[r2SCAN+U+rVV10 shifted to the HSE06 gap] Ag2HgMnCl6 [R3]: ordinary index no at 589 nm (E ⊥ c) = 2.13, refractive index along the c axis at 589 nm = 1.95